Relaxed structures from a DFT study of Ga on Si's site next to S on C's site in SiC (P63mc)

They can include metastable forms and reference structures, such as a clean host or a free molecule. Learned potentials proposed many of the starting structures, and made any amorphous part.

A periodic cell (C199GaSSi199, charge +1), relaxed in HSE06:
400
Lattice="15.3638 0 0 -7.6819 13.3055 0 0 0 20.1123" pbc="T T T"
C 6.147 0 1.882
C 9.218 0 1.882
C -1.536 2.662 1.892
C 1.547 2.664 1.872
C 4.614 2.663 1.878
C 7.682 2.663 1.882
C 10.745 2.665 1.871
C 0.007 5.331 1.872
C 3.074 5.324 1.882
C 6.146 5.323 1.884
C 9.217 5.324 1.883
C 12.285 5.33 1.873
C -4.61 7.985 1.883
C -1.538 7.987 1.878
C 1.54 7.987 1.878
C 4.61 7.984 1.884
C 7.682 7.984 1.885
C -6.145 10.643 1.883
C -3.072 10.645 1.882
C 0.001 10.646 1.882
C 3.074 10.644 1.882
C 6.146 10.643 1.883
C -4.607 13.303 1.878
C 4.608 13.296 1.871
C 7.685 13.297 1.873
Si 0.027 1.761 2.47
Si 3.085 1.77 2.501
Si 6.147 1.774 2.508
Si 9.212 1.774 2.506
Si 12.265 1.759 2.465
Si 1.54 4.438 2.507
Si 4.61 4.436 2.511
Si 7.68 4.436 2.511
Si 10.751 4.439 2.502
Si -1.535 4.466 2.47
Si -3.073 7.104 2.507
Si 0.002 7.109 2.501
Si 3.073 7.098 2.511
Si 6.145 7.097 2.513
Si 9.218 7.098 2.511
Si -4.607 9.759 2.51
Si -1.536 9.761 2.51
Si 1.536 9.759 2.508
Si 4.609 9.756 2.511
Si 7.683 9.756 2.511
Si -6.139 12.415 2.507
Si -3.07 12.418 2.51
Si 0 12.419 2.51
Si 3.069 12.414 2.506
Si 6.147 12.414 2.502
C 0.026 1.76 4.371
C 3.088 1.767 4.385
C 6.151 1.772 4.399
C 9.217 1.774 4.402
C 12.263 1.759 4.362
C 1.537 4.436 4.402
C 4.61 4.435 4.404
C 7.682 4.436 4.405
C 10.752 4.438 4.4
C -1.536 4.465 4.371
C -3.072 7.1 4.403
C 0.001 7.114 4.385
C 3.072 7.098 4.404
C 6.146 7.097 4.406
C 9.219 7.098 4.405
C -4.607 9.759 4.402
C -1.536 9.762 4.402
C 1.537 9.763 4.399
C 4.609 9.757 4.405
C 7.683 9.757 4.405
C -6.142 12.418 4.403
C -3.069 12.417 4.402
C 0.002 12.42 4.403
C 3.072 12.418 4.402
C 6.146 12.416 4.4
Si 13.826 2.661 4.696
Si 3.081 -0.001 5.024
Si 6.148 0 5.024
Si 9.217 0 5.024
Si 1.569 2.66 5.017
Si 4.618 2.659 5.021
Si 7.678 2.662 5.022
Si 10.739 2.67 5.011
Si 3.075 5.324 5.027
Si 6.144 5.323 5.027
Si 9.211 5.327 5.025
Si 12.279 5.333 5.014
Si 0.015 5.352 5.017
Si -4.611 7.989 5.023
Si -1.534 7.991 5.024
Si 1.538 7.993 5.021
Si 4.608 7.982 5.027
Si 7.681 7.983 5.026
Si -6.142 10.641 5.023
Si -3.07 10.646 5.026
Si 0 10.647 5.024
Si 3.071 10.641 5.022
Si 6.146 10.637 5.025
Si 4.608 13.289 5.011
Si 7.685 13.291 5.014
C 9.219 0.001 6.913
C 1.657 2.597 6.868
S 13.791 2.64 6.865
C 4.643 2.655 6.908
C 7.675 2.658 6.91
C 10.713 2.661 6.911
C 3.071 5.321 6.915
C 6.145 5.322 6.913
C 9.213 5.326 6.915
C -3.087 5.354 6.912
C 0.005 5.46 6.868
C -4.612 7.997 6.91
C -1.546 8.004 6.912
C 1.548 8.016 6.908
C 4.609 7.983 6.913
C 7.682 7.984 6.913
C -6.136 10.635 6.91
C -3.07 10.646 6.912
C 3.066 10.64 6.91
C 6.146 10.639 6.915
C 0 10.65 6.911
C -7.662 13.278 6.912
C -4.597 13.287 6.912
C -1.532 13.303 6.911
C 4.588 13.271 6.911
Si 1.569 0.88 7.549
Si 4.617 0.883 7.542
Si 7.679 0.885 7.544
Si 3.118 3.531 7.533
Si 6.151 3.548 7.543
Si 9.176 3.552 7.546
Si -1.526 6.241 7.549
Si 4.607 6.208 7.543
Si 7.674 6.213 7.544
Si 10.733 6.244 7.546
Si 1.544 6.257 7.533
Si -3.074 8.882 7.544
Si 0 8.88 7.542
Si 3.075 8.875 7.543
Si 6.144 8.862 7.544
Si 9.216 8.87 7.544
Si -4.6 11.525 7.544
Si -1.536 11.532 7.542
Si 1.533 11.53 7.544
Si 4.591 11.493 7.546
Si 7.7 11.496 7.546
Si 13.825 0.628 7.632
Si 10.741 0.88 7.559
Si 12.065 3.676 7.632
Ga 0.27 3.704 7.658
C 1.537 0.888 9.442
C 4.61 0.886 9.434
C 7.681 0.887 9.435
C 10.754 0.887 9.444
C 3.072 3.544 9.433
C 6.144 3.548 9.435
C 9.212 3.548 9.437
C -1.535 6.21 9.442
C 1.532 6.211 9.433
C 4.608 6.209 9.434
C 7.679 6.21 9.435
C 10.751 6.214 9.437
C -3.074 8.872 9.436
C -0.001 8.872 9.434
C 3.072 8.87 9.435
C 6.144 8.869 9.435
C 9.217 8.87 9.435
C -4.609 11.53 9.436
C -1.536 11.532 9.434
C 1.536 11.531 9.435
C 4.606 11.527 9.437
C 7.684 11.527 9.437
C 13.825 0.867 9.462
C 12.272 3.557 9.462
C 0.007 3.553 9.581
Si 3.077 -0.001 10.061
Si 6.144 -0.001 10.058
Si -1.53 2.665 10.08
Si 1.545 2.657 10.1
Si 4.608 2.66 10.059
Si 7.674 2.659 10.062
Si 10.734 2.655 10.083
Si -3.074 5.345 10.079
Si 0.001 5.333 10.1
Si 3.07 5.321 10.054
Si 6.142 5.322 10.058
Si 9.213 5.326 10.062
Si -4.61 7.99 10.062
Si -1.536 7.988 10.061
Si 1.534 7.983 10.059
Si 4.607 7.981 10.058
Si 7.681 7.983 10.059
Si -6.141 10.641 10.062
Si -3.072 10.645 10.059
Si -0.002 10.644 10.058
Si 3.067 10.639 10.062
Si 6.145 10.638 10.062
Si -7.663 13.294 10.079
Si 1.529 13.302 10.063
Si 4.593 13.291 10.083
C 3.075 -0.001 11.947
C 6.145 0 11.943
C 9.217 -0.001 11.946
C 4.61 2.66 11.945
C 7.68 2.661 11.945
C 3.071 5.321 11.942
C 6.144 5.322 11.942
C 9.217 5.323 11.944
C -4.61 7.984 11.945
C -1.537 7.986 11.947
C 1.535 7.985 11.945
C 4.608 7.983 11.942
C 7.681 7.983 11.943
C -6.145 10.644 11.945
C -3.073 10.645 11.944
C -0.001 10.645 11.943
C 3.071 10.644 11.945
C 6.145 10.644 11.944
C 1.549 2.654 11.975
C 10.749 2.66 11.956
C 13.815 2.654 11.958
C -3.074 5.325 11.954
C 0 5.337 11.975
C -7.68 13.303 11.954
C 4.605 13.302 11.956
Si 0.002 1.774 12.584
Si 3.08 1.77 12.588
Si 6.144 1.773 12.574
Si 9.211 1.772 12.58
Si 12.285 1.771 12.588
Si -1.536 4.437 12.584
Si 1.538 4.437 12.584
Si 4.608 4.435 12.572
Si 7.679 4.436 12.573
Si 10.751 4.438 12.579
Si -3.072 7.102 12.579
Si 0 7.106 12.588
Si 3.071 7.096 12.572
Si 6.144 7.096 12.572
Si 9.217 7.098 12.574
Si -4.608 9.758 12.574
Si -1.537 9.759 12.574
Si 1.535 9.757 12.574
Si 4.608 9.755 12.573
Si 7.682 9.756 12.574
Si -6.141 12.417 12.579
Si -3.072 12.417 12.574
Si -0.003 12.417 12.574
Si 3.067 12.414 12.58
Si 6.145 12.415 12.579
C -0.002 1.774 14.47
C 3.077 1.771 14.474
C 6.146 1.774 14.464
C 9.216 1.773 14.467
C 12.287 1.772 14.472
C -1.538 4.435 14.47
C 1.537 4.436 14.472
C 4.609 4.435 14.463
C 7.681 4.435 14.463
C 10.753 4.436 14.467
C -3.073 7.098 14.467
C -0.001 7.102 14.474
C 3.072 7.097 14.463
C 6.145 7.096 14.462
C 9.218 7.097 14.463
C -4.609 9.758 14.464
C -1.537 9.759 14.464
C 1.536 9.758 14.464
C 4.608 9.757 14.463
C 7.682 9.757 14.463
C -6.144 12.418 14.467
C -3.072 12.418 14.464
C -0.001 12.418 14.464
C 3.071 12.418 14.467
C 6.145 12.418 14.467
Si 0 -0.001 15.087
Si 6.145 0 15.085
Si 9.216 -0.001 15.087
Si 1.538 2.661 15.088
Si 4.611 2.661 15.088
Si 7.68 2.661 15.085
Si 10.752 2.661 15.088
Si 13.826 2.661 15.089
Si -3.074 5.324 15.087
Si 0 5.325 15.088
Si 3.074 5.323 15.086
Si 6.145 5.323 15.084
Si 9.216 5.323 15.085
Si -4.61 7.984 15.085
Si -1.537 7.987 15.089
Si 1.537 7.985 15.088
Si 4.609 7.983 15.084
Si 7.681 7.983 15.084
Si -6.145 10.644 15.085
Si -3.073 10.645 15.085
Si 0 10.645 15.085
Si 3.072 10.643 15.085
Si 6.145 10.642 15.085
Si -4.607 13.304 15.089
Si 4.607 13.303 15.088
C 0 -0.001 16.972
C 3.074 -0.001 16.972
C 6.146 0 16.97
C 9.217 0 16.971
C 12.291 -0.001 16.972
C -1.537 2.661 16.973
C 1.537 2.661 16.972
C 4.611 2.662 16.971
C 7.681 2.662 16.97
C 10.753 2.662 16.972
C -3.074 5.323 16.972
C 0 5.323 16.972
C 3.074 5.323 16.97
C 6.146 5.323 16.969
C 9.217 5.323 16.969
C -4.61 7.984 16.97
C -1.537 7.985 16.972
C 1.538 7.985 16.971
C 4.61 7.983 16.969
C 7.682 7.984 16.969
C -6.145 10.644 16.97
C -3.073 10.645 16.97
C 0 10.645 16.97
C 3.073 10.644 16.97
C 6.146 10.643 16.969
Si 1.538 0.886 17.596
Si 4.61 0.887 17.598
Si 7.681 0.888 17.597
Si 10.753 0.887 17.596
Si 13.828 0.887 17.596
Si 0.001 3.549 17.596
Si 3.075 3.55 17.596
Si 6.146 3.55 17.598
Si 12.291 3.549 17.596
Si 9.216 3.55 17.595
Si -1.537 6.211 17.596
Si 1.538 6.211 17.596
Si 4.61 6.21 17.598
Si 7.681 6.21 17.597
Si 10.752 6.211 17.596
Si -3.074 8.872 17.598
Si 0 8.872 17.598
Si 3.074 8.871 17.597
Si 6.146 8.869 17.597
Si 9.217 8.87 17.597
Si -4.609 11.53 17.598
Si -1.537 11.532 17.597
Si 1.536 11.531 17.597
Si 4.609 11.529 17.595
Si 7.682 11.529 17.596
C 1.538 0.887 19.487
C 4.61 0.888 19.489
C 7.682 0.888 19.489
C 10.754 0.887 19.487
C 13.828 0.887 19.49
C 0.001 3.549 19.489
C 12.291 3.549 19.49
C 3.076 3.55 19.486
C 6.147 3.55 19.488
C 9.216 3.551 19.486
C -1.536 6.211 19.487
C 1.54 6.212 19.486
C 4.61 6.21 19.49
C 7.681 6.211 19.489
C 10.752 6.212 19.487
C -3.074 8.871 19.489
C 0.001 8.872 19.489
C 3.075 8.871 19.488
C 6.146 8.87 19.489
C 9.218 8.87 19.49
C -4.609 11.53 19.489
C -1.536 11.532 19.489
C 1.537 11.532 19.489
C 4.61 11.528 19.486
C 7.682 11.528 19.487
Si 6.146 0 20.108
Si 9.217 0 20.107
Si -1.535 2.662 20.101
Si 1.542 2.663 20.099
Si 4.612 2.662 20.106
Si 7.681 2.662 20.107
Si 10.749 2.663 20.097
Si -3.076 5.327 20.098
Si 0.004 5.327 20.099
Si 3.075 5.324 20.108
Si 6.146 5.323 20.109
Si 9.216 5.324 20.107
Si -4.61 7.985 20.108
Si -1.537 7.987 20.105
Si 1.539 7.986 20.106
Si 4.61 7.984 20.109
Si 7.682 7.984 20.109
Si -6.145 10.643 20.108
Si -3.072 10.645 20.108
Si 0 10.645 20.108
Si 3.073 10.644 20.107
Si 6.146 10.642 20.107
Si -7.679 13.301 20.099
Si -4.607 13.304 20.105
Si 4.608 13.3 20.097

A periodic cell (C199GaSSi199, net moment 1 μB), relaxed in HSE06:
400
Lattice="15.3638 0 0 -7.6819 13.3055 0 0 0 20.1123" pbc="T T T"
Si 0 -0.001 -0.001
Si 6.146 5.323 -0.001
Si 9.217 5.323 -0.001
Si -4.61 7.984 -0.001
Si 4.61 7.984 -0.001
Si 7.682 7.984 0
Si -6.146 10.644 -0.001
Si 6.146 10.644 -0.001
C 0 -0.001 1.883
C 6.146 0 1.881
C 9.218 0 1.881
C 1.538 2.66 1.882
C 4.613 2.663 1.876
C 7.682 2.662 1.882
C 10.75 2.663 1.876
C 13.825 2.66 1.882
C -3.074 5.323 1.882
C 0 5.325 1.881
C 3.073 5.323 1.882
C 6.146 5.323 1.884
C 9.217 5.323 1.884
C -4.61 7.984 1.885
C -1.54 7.987 1.876
C 1.54 7.987 1.876
C 4.61 7.984 1.885
C 7.682 7.984 1.885
C -6.146 10.644 1.885
C -3.074 10.644 1.882
C 0 10.645 1.881
C 3.073 10.644 1.882
C 6.146 10.644 1.885
C -4.609 13.301 1.877
C 4.608 13.301 1.877
Si 0 1.773 2.51
Si 3.081 1.769 2.498
Si 6.147 1.774 2.509
Si 9.217 1.774 2.509
Si 12.282 1.769 2.498
Si -1.537 4.436 2.51
Si 1.537 4.436 2.51
Si 4.609 4.435 2.511
Si 7.682 4.436 2.513
Si 10.754 4.435 2.511
Si -3.073 7.097 2.512
Si 0 7.107 2.497
Si 3.072 7.097 2.512
Si 6.145 7.097 2.514
Si 9.218 7.097 2.514
Si -4.609 9.757 2.513
Si -1.537 9.759 2.509
Si 1.537 9.759 2.509
Si 4.609 9.757 2.513
Si 7.682 9.757 2.514
Si -6.145 12.419 2.512
Si -3.072 12.417 2.509
Si 0 12.419 2.509
Si 3.071 12.417 2.509
Si 6.145 12.419 2.512
C 0 1.774 4.401
C 3.094 1.762 4.376
C 6.15 1.773 4.399
C 9.213 1.773 4.399
C 12.269 1.762 4.377
C -1.537 4.436 4.4
C 1.536 4.436 4.4
C 4.61 4.434 4.403
C 7.682 4.435 4.404
C 10.753 4.434 4.403
C -3.073 7.098 4.404
C 0 7.122 4.375
C 3.072 7.098 4.404
C 6.145 7.097 4.406
C 9.218 7.097 4.406
C -4.609 9.758 4.405
C -1.538 9.763 4.399
C 1.537 9.763 4.399
C 4.609 9.758 4.405
C 7.682 9.758 4.406
C -6.145 12.419 4.405
C -3.069 12.416 4.4
C 0 12.42 4.399
C 3.069 12.416 4.4
C 6.144 12.419 4.405
Si 0 0.002 5.025
Si 6.147 -0.001 5.022
Si 9.216 -0.001 5.022
Si 1.567 2.644 4.997
Si 13.796 2.644 4.997
Si 4.617 2.658 5.019
Si 7.682 2.66 5.023
Si 10.747 2.658 5.019
Si -3.073 5.321 5.023
Si 3.072 5.321 5.023
Si 6.145 5.322 5.025
Si 9.218 5.322 5.025
Si 0 5.36 4.997
Si -4.608 7.984 5.027
Si -1.537 7.992 5.021
Si 1.536 7.992 5.021
Si 4.608 7.984 5.027
Si 7.682 7.983 5.027
Si -6.145 10.644 5.026
Si -3.072 10.645 5.024
Si 0 10.648 5.02
Si 3.071 10.645 5.024
Si 6.145 10.644 5.026
Si -4.602 13.301 5.02
Si 4.602 13.301 5.02
C 0 0.002 6.918
C 1.649 2.596 6.855
C 13.714 2.596 6.855
C 4.633 2.658 6.909
C 7.682 2.66 6.909
C 10.73 2.658 6.909
C 3.073 5.32 6.912
C 6.146 5.323 6.913
C 9.217 5.323 6.913
C 12.29 5.32 6.912
C 0 5.455 6.852
C -4.609 7.984 6.914
C -1.546 8.006 6.907
C 1.545 8.006 6.907
C 4.609 7.984 6.914
C 7.682 7.984 6.913
C -6.146 10.643 6.914
C -3.071 10.645 6.91
C 3.071 10.645 6.91
C 6.145 10.643 6.914
C 0 10.651 6.905
C -4.595 13.287 6.909
C -1.533 13.304 6.909
C 1.532 13.304 6.909
C 4.594 13.287 6.909
Ga 0 3.551 7.245
Si 1.558 0.877 7.52
Si 4.616 0.883 7.535
Si 7.682 0.887 7.538
Si 10.747 0.883 7.535
Si 13.805 0.877 7.52
Si 3.093 3.535 7.519
Si 6.154 3.548 7.537
Si 9.209 3.548 7.537
Si 12.27 3.535 7.519
Si -1.538 6.233 7.52
Si 1.537 6.233 7.52
Si 4.608 6.209 7.54
Si 7.682 6.211 7.54
Si 10.755 6.209 7.54
Si -3.075 8.879 7.543
Si 0 8.881 7.536
Si 3.074 8.879 7.543
Si 6.145 8.869 7.541
Si 9.218 8.869 7.541
Si -4.603 11.523 7.538
Si -1.536 11.531 7.538
Si 1.535 11.531 7.538
Si 4.602 11.523 7.538
Si 7.682 11.531 7.54
C 1.553 0.856 9.431
C 4.615 0.884 9.433
C 7.682 0.888 9.433
C 10.748 0.884 9.433
C 13.811 0.856 9.431
C 3.106 3.546 9.431
C 12.257 3.546 9.431
C 6.156 3.551 9.432
C 9.207 3.551 9.432
C -1.578 6.24 9.418
C 1.577 6.24 9.418
C 4.613 6.21 9.434
C 7.682 6.211 9.433
C 10.751 6.21 9.434
C -3.077 8.881 9.436
C 0 8.888 9.426
C 3.076 8.881 9.436
C 6.146 8.869 9.434
C 9.217 8.869 9.434
C -4.606 11.521 9.432
C -1.537 11.533 9.432
C 1.537 11.533 9.432
C 4.605 11.521 9.432
C 7.682 11.529 9.434
S 0 3.596 9.515
Si 4.643 2.655 10.059
Si 7.682 2.66 10.056
Si 10.72 2.655 10.059
Si 3.082 5.329 10.058
Si 6.148 5.326 10.056
Si 9.215 5.326 10.056
Si 12.281 5.329 10.058
Si -4.608 7.987 10.055
Si -1.531 8.006 10.069
Si 1.53 8.006 10.069
Si 4.607 7.987 10.055
Si 7.682 7.983 10.055
Si -3.071 10.643 10.057
Si 3.07 10.643 10.057
Si 6.144 10.64 10.055
Si 9.219 10.64 10.055
Si 0 10.651 10.054
Si -4.586 13.277 10.059
Si -1.532 13.301 10.056
Si 1.531 13.301 10.056
Si 4.585 13.277 10.059
Si 7.682 13.294 10.06
Si 1.753 2.534 10.153
Si 13.61 2.534 10.153
Si 0 5.735 10.214
C 6.147 0 11.944
C 9.216 0 11.944
C 4.617 2.659 11.947
C 7.682 2.661 11.943
C 10.746 2.659 11.947
C -3.073 5.323 11.943
C 3.072 5.323 11.944
C 6.146 5.322 11.942
C 9.217 5.322 11.942
C 4.611 7.983 11.941
C 7.682 7.983 11.941
C 10.752 7.983 11.941
C -6.145 10.643 11.942
C -3.073 10.648 11.943
C 0 10.645 11.944
C 3.072 10.648 11.943
C 6.145 10.643 11.942
C -4.603 13.3 11.946
C 4.603 13.3 11.946
C 7.682 13.303 11.943
C 1.561 2.645 11.982
C 13.802 2.645 11.982
C 0 5.33 12.008
C -1.55 7.998 11.955
C 1.549 7.998 11.955
Si 0 1.764 12.583
Si 3.101 1.757 12.602
Si 6.151 1.772 12.576
Si 9.212 1.772 12.576
Si 12.262 1.757 12.602
Si -1.543 4.437 12.588
Si 1.542 4.437 12.588
Si 4.612 4.436 12.573
Si 7.682 4.435 12.572
Si 10.751 4.436 12.573
Si -3.075 7.105 12.576
Si 0 7.128 12.573
Si 3.075 7.105 12.576
Si 6.146 7.097 12.569
Si 9.218 7.097 12.569
Si -4.606 9.756 12.571
Si -1.541 9.762 12.578
Si 1.541 9.762 12.578
Si 4.606 9.756 12.571
Si 7.682 9.756 12.57
Si -6.143 12.413 12.574
Si -3.068 12.414 12.575
Si 0 12.417 12.572
Si 3.067 12.414 12.575
Si 6.142 12.413 12.574
C 0 1.774 14.467
C 3.08 1.769 14.48
C 6.147 1.773 14.466
C 9.216 1.773 14.466
C 12.283 1.769 14.48
C -1.54 4.434 14.472
C 1.539 4.434 14.472
C 4.61 4.434 14.465
C 7.682 4.435 14.463
C 10.754 4.434 14.465
C -3.073 7.096 14.467
C 0 7.108 14.472
C 3.073 7.096 14.467
C 6.145 7.096 14.461
C 9.218 7.096 14.461
C -4.609 9.757 14.463
C -1.536 9.761 14.468
C 1.536 9.761 14.468
C 4.608 9.757 14.463
C 7.682 9.757 14.462
C -6.145 12.419 14.464
C -3.072 12.418 14.465
C 0 12.419 14.464
C 3.071 12.418 14.465
C 6.144 12.419 14.464
Si 6.147 -0.001 15.086
Si 9.217 -0.001 15.086
Si 1.539 2.661 15.091
Si 4.615 2.662 15.092
Si 7.682 2.662 15.086
Si 10.749 2.662 15.092
Si 13.825 2.661 15.091
Si 0 5.33 15.085
Si 3.076 5.324 15.089
Si 6.146 5.323 15.084
Si 9.217 5.323 15.084
Si 12.288 5.324 15.089
Si -4.61 7.983 15.084
Si -1.536 7.987 15.088
Si 1.536 7.987 15.088
Si 4.609 7.983 15.084
Si 7.682 7.983 15.083
Si -6.146 10.642 15.084
Si -3.073 10.644 15.086
Si 0 10.646 15.088
Si 3.072 10.644 15.086
Si 6.145 10.642 15.084
Si -4.607 13.3 15.092
Si 4.606 13.3 15.092
Si 7.682 13.303 15.087
C 0 -0.001 16.971
C 6.145 0 16.971
C 9.218 0 16.971
C -1.537 2.66 16.973
C 1.536 2.66 16.973
C 4.611 2.662 16.974
C 7.682 2.662 16.97
C 10.753 2.662 16.974
C -3.074 5.323 16.973
C 0 5.323 16.97
C 3.074 5.323 16.973
C 6.146 5.323 16.969
C 9.218 5.323 16.969
C -4.611 7.984 16.97
C -1.538 7.985 16.973
C 1.538 7.985 16.973
C 4.61 7.984 16.97
C 7.682 7.984 16.969
C -6.146 10.644 16.969
C -3.074 10.645 16.971
C 0 10.646 16.972
C 3.073 10.645 16.971
C 6.146 10.644 16.969
C -4.609 13.303 16.974
C 4.609 13.303 16.974
Si 1.536 0.886 17.6
Si 4.61 0.887 17.6
Si 7.682 0.887 17.599
Si 10.754 0.887 17.6
Si 13.827 0.886 17.6
Si 0 3.55 17.599
Si 3.073 3.549 17.601
Si 12.29 3.549 17.601
Si 6.147 3.55 17.6
Si 9.216 3.55 17.6
Si -1.537 6.211 17.599
Si 1.537 6.211 17.599
Si 4.61 6.21 17.6
Si 7.682 6.21 17.599
Si 10.753 6.21 17.6
Si -3.075 8.871 17.599
Si 0 8.871 17.599
Si 3.074 8.871 17.599
Si 6.146 8.87 17.599
Si 9.217 8.87 17.599
Si -4.61 11.529 17.6
Si -1.537 11.531 17.599
Si 1.536 11.531 17.599
Si 4.609 11.529 17.6
Si 7.682 11.53 17.599
C 1.536 0.887 19.49
C 4.609 0.887 19.489
C 7.682 0.888 19.489
C 10.754 0.887 19.489
C 13.827 0.887 19.49
C 0 3.549 19.489
C 3.073 3.548 19.49
C 12.29 3.548 19.49
C 6.147 3.55 19.488
C 9.217 3.55 19.488
C -1.537 6.21 19.489
C 1.537 6.21 19.489
C 4.61 6.21 19.49
C 7.682 6.21 19.49
C 10.753 6.21 19.49
C -3.075 8.871 19.488
C 0 8.871 19.489
C 3.075 8.871 19.488
C 6.146 8.87 19.49
C 9.217 8.87 19.49
C -4.61 11.53 19.489
C -1.537 11.532 19.489
C 1.537 11.532 19.489
C 4.61 11.53 19.489
C 7.682 11.531 19.49
Si 6.145 0 20.109
Si 9.218 0 20.109
Si -1.537 2.661 20.11
Si 1.536 2.661 20.11
Si 4.611 2.662 20.107
Si 7.682 2.662 20.11
Si 10.752 2.662 20.107
Si -3.074 5.323 20.11
Si 0 5.323 20.11
Si 3.073 5.323 20.11
Si -1.539 7.985 20.107
Si 1.538 7.985 20.107
Si -3.074 10.644 20.11
Si 0 10.645 20.109
Si 3.073 10.644 20.11
Si -4.609 13.303 20.107
Si 4.609 13.303 20.107
